DFT results

Q: What does HSEsol give for silicon-site antimony (site 1 of 2) in Ba$_{2}$NiSi$_{3}$ (P-62m) (sublattice concentration 1/18)?
A: The average DOS within approximately ±0.4 eV of the Fermi level is 0.280 states/eV per atom.

Task: estimate the PET-OMat-S (machine-learned potential) result for gallium-site aluminum in beta-AgGaO$_{2}$ (sublattice concentration 1/8).
Answer: substitution energy E$_{sub}$ -2.92 eV

Task: estimate the r2SCAN result for platinum-site tin (next to 2 Cu and 10 Pt) in Pt$_{7}$Cu (Fm-3m) (sublattice concentration 1/28) (remark: doubtful).
Answer: substitution energy E$_{sub}$ -1.12 eV

Task: estimate the HSE03 result for the (110) surface of MgZnS2 (Pmn21) (10.1 Å film) (remark: doubtful: it includes the strain energy of another functional's geometry).
Answer: surface energy σ 0.48 J/m2

Task: estimate the r²SCAN+SOC result for aluminum-site cadmium in W$_{2}$MoAl (P4$_{2}$/mmc) (sublattice concentration 1/8).
Answer: average DOS within approximately ±0.4 eV of the Fermi level 0.381 states/eV per atom

Task: estimate the r2SCAN result for La$_{2}$Zn$_{6}$SiGe (Amm2).
Answer: bulk modulus B$_{0}$ 83 GPa

Q: What does r²SCAN+D3(BJ)-ATM give for O substituting for N in TiTaN (P3m1) (1 in 9)?
A: The substitution energy E$_{sub}$ is -0.85 eV.

Task: estimate the HSE06 result for Pt$_{6}$PdSn (P4/mmm).
Answer: average DOS within approximately ±0.4 eV of the Fermi level 0.712 states/eV per atom

Task: estimate the PBEsol+D3(BJ) result for Mg substituting for Li (4-fold site) in K2Li3I5 (C2/m) (1 in 9) (remark: doubtful: it includes the strain energy of another functional's geometry).
Answer: substitution energy E$_{sub}$ 2.56 eV

Q: What does PET-OMat-S (machine-learned potential) give for the (100) surface of Fe2Pt3 (Fdd2) (9.2 Å film)?
A: The surface energy σ is 1.44 J/m2.

Q: What does TASK give for a (010)-oriented surface of AgInSeTe (Cc) (film thickness 8.8 Å)?
A: The ionization energy is 5.53 eV.

Q: What does HSE06 give for the (10-10) surface of Nb2NiAl3 (P63/mmc) (13.3 Å film)?
A: The average DOS within approximately ±0.2 eV of the Fermi level is 0.386 states/eV per atom.

Task: estimate the PET-OMAD-S (machine-learned potential) result for Ti$_{2}$MoPt (P4/mmm).
Answer: volume per atom 15.2 Å^3/atom

Q: What does r2SCAN give for a (110)-oriented surface of TiNiCuAl (F-43m) (film thickness 6.2 Å)?
A: The ⟨d$_{NN}$⟩ is 2.491 angstrom, the slab thickness d between the centres of the outermost atoms is 4.210 angstrom and the closest atom–atom distance is 2.423 angstrom.

Q: What does SOGGA give for La$_{2}$Pt$_{3}$InSi$_{4}$ (C222)?
A: The average DOS within approximately ±0.4 eV of the Fermi level is 0.307 states/eV per atom.

Task: estimate the PBEsol result for PdCu$_{2}$Al$_{3}$ (P4/mmm).
Answer: average DOS within approximately ±0.4 eV of the Fermi level 0.226 states/eV per atom

Q: What does SevenNet-0 (machine-learned potential) give for Mo$_{6}$Cr$_{7}$ (R-3m)?
A: The G$_{VRH}$ is 51.78 GPa, the isotropic Young's modulus in the Voigt–Reuss–Hill (VRH) scheme is 145.5 GPa, the stiffness matrix element C11 is 329.4 GPa, the stiffness matrix element C12 is 240.6 GPa, the stiffness matrix element C13 is 210.7 GPa and the stiffness matrix element C33 is 318.6 GPa.

Task: estimate the LDA result for a (001)-oriented surface of NiAl$_{12}$ (Im-3) (film thickness 11.2 Å) (remark: doubtful).
Answer: average DOS within approximately ±0.2 eV of the Fermi level 0.396 states/eV per atom

Q: What does vdW-DF give for P substituting for C (next to 3 Ta and 3 Ti) in TaTi2C3 (P-3m1) (1 in 12)?
A: The average DOS within approximately ±0.4 eV of the Fermi level is 0.268 states/eV per atom.

Task: estimate the PBEsol result for a (11-20)-oriented surface of ScHf$_{3}$C$_{2}$S$_{2}$ (P3m1) (film thickness 5.0 Å).
Answer: average DOS within approximately ±0.2 eV of the Fermi level 0.746 states/eV per atom

Q: What does EV93 give for nickel-site palladium (next to 2 Fe, 2 Mn and 8 Ni) in MnFeNi$_{6}$ (P4/mmm) (sublattice concentration 1/24)?
A: The average DOS within approximately ±0.4 eV of the Fermi level is 0.701 states/eV per atom, the spin polarization near E$_{F}$ is -33.61 %, the total magnetic moment per cell is 40.31 μB and the highest spin moment of any atom is 3.419 μB.

Task: estimate the PBEsol result for a (100)-oriented surface of MgGaNO (Pca2$_{1}$) (film thickness 5.6 Å).
Answer: electron affinity 3.37 eV

Task: estimate the r2SCAN result for La$_{3}$LuO$_{6}$ (Cm).
Answer: formation enthalpy -3.68 eV atom⁻¹

Q: What does PBEsol give for a (100)-oriented surface of TbAgTe$_{2}$ (P-42$_{1}$m) (film thickness 3.5 Å) (remark: not the ground state)?
A: The highest spin moment of any atom is 5.692 μB.

Task: estimate the PBEsol result for a (11-20)-oriented surface of PtPdNi$_{2}$ (R-3m) (film thickness 4.0 Å).
Answer: average DOS within approximately ±0.2 eV of the Fermi level 1.843 states/eV per atom, spin polarization near E$_{F}$ -59.97 % and highest spin moment of any atom 0.892 μB

Q: What does PBEsol give for AgInSn (F-43m)?
A: The volume per atom is 24.1 Å^3/atom.

Task: estimate the r2SCAN result for Ba$_{4}$Ir$_{3}$RhSb$_{4}$F$_{4}$ (I-42m).
Answer: average DOS within approximately ±0.4 eV of the Fermi level 0.461 states/eV per atom and enthalpy of mixing ΔH$_{mix}$ from the P4/nmm end members BaRhSbF and BaIrSbF -0.290 meV atom⁻¹

Q: What does r²SCAN+SOC give for Pt4Cu3Al3 (P1)?
A: The average DOS within approximately ±0.4 eV of the Fermi level is 0.389 states/eV per atom.

Q: What does HSE06 give for a neutral vacant silver site (site 4 of 5) in Au$_{5}$Ag$_{7}$ (Pmm2) (36-atom supercell)?
A: The average DOS within approximately ±0.4 eV of the Fermi level is 0.237 states/eV per atom.

Task: estimate the PET-MAD-S 1.6 (machine-learned potential) result for h-ScRuSi.
Answer: formation enthalpy -0.98 eV atom⁻¹

Task: estimate the BEEF-vdW result for a neutral C vacancy (next to 4 Ti and 2 W) in WTiC2 (Pmm2) (32-atom cell).
Answer: average DOS within approximately ±0.4 eV of the Fermi level 0.735 states/eV per atom

Task: estimate the PBEsol result for tin-site sodium in rutile SnO$_{2}$ (25% Na doping).
Answer: total magnetic moment per cell 3 μB and highest spin moment of any atom 0.691 μB